Task: estimate the r²SCAN-L result for O$_6$SnTa$_2$ (C2/c).
Answer: calculated widest gap near the Fermi level 2.397 eV and calculated gap between filled and empty levels 2.397 eV

Task: estimate the r2SCAN meta-GGA result for a neutral vacant Mn site (Va$_{Mn}$) in Au$_3$Mn$_2$Pd (Cmmm) (cell size N$_{atoms}$ = 36).
Answer: density of states within about 0.4 eV of the Fermi level 0.358 states/eV per atom, spin polarisation near the Fermi level -1.38 %, net spin moment of the cell 4.564 μB and largest spin moment on one atom 4.415 μB

Q: What does r²SCAN+rVV10 give for the Co$_9$MoTa$_2$ (0001) surface (P$\bar{3}$m1) (12.4 Å thick film)?
A: The density of states within about 0.2 eV of the Fermi level is 1.004 states/eV per atom.

Q: What does DFT-LDA give for a neutral vacant Y site (Va$_{Y}$) (site 3 of 3) in S$_7$Y$_8$ (I4/mmm) (30-atom host supercell, S-rich regime) (remark: doubtful: it includes the strain energy of another functional's geometry)?
A: The formation energy is -1.75 eV.

Q: What does HSE06 hybrid DFT give for the (001) surface of Ta2NbW3Mo6 (Immm) (6.7 Å film)?
A: The density of states within about 0.2 eV of the Fermi level is 0.812 states/eV per atom.

Task: estimate the HSE12s result for the CoNi$_3$Pt$_2$ (10$\bar{1}$0) surface (P$\bar{3}$m1) (6.8 Å thick film).
Answer: work function 4.71 eV

Q: What does TM give for Ag-site Pb (Pb$_{Ag}$) in Ag$_2$Au$_2$Sr (I4/mmm) (site fraction 1/10) (remark: doubtful: it includes the strain energy of another functional's geometry)?
A: The substitution energy is -0.06 eV.

Task: estimate the HSE12+SOC result for the TaVW$_4$ (1 1 0) surface (P4/mmm) (4.4 Å thick film).
Answer: calculated band gap 0.00 eV